a-Ga-Zn-O (cation ratio Ga:Zn = 1:5), O atom (neighbours Zn at 1.96 Å (which has 4 O), Zn at 1.98 Å (4 O), Zn at 1.98 Å (4 O), Zn at 2.13 Å (4 O); 2.45 Å from the defect) with the most spin in its sphere at interstitial H (charge 0; as H on metal; nearest metals Zn at 1.7 Å, Zn at 1.7 Å, Ga at 2.9 Å, Zn at 3.0 Å and Zn at 3.1 Å) by DFT (r2SCAN) (remark: a learned potential made the glass; the structure isn't a minimum in HSE06; this form is never the stable one in HSE06) -> net s spin on the atom (in its PAW sphere) 0.005 electrons, net p spin on the atom (in its PAW sphere) 0.145 electrons
C in hcp Ru at the symmetric tilt grain boundary with boundary plane (11-21) and rotation axis [1-100], replacing ruthenium 1.5 Å from the grain-boundary plane, one solute atom for every 0.84 nm² by DFT (r2SCAN) (remark: this method missed its lab check; the solute relaxes over 1 Å off that site) -> segregation energy from an interstitial site in bulk Ru (negative if bound) 0.94 eV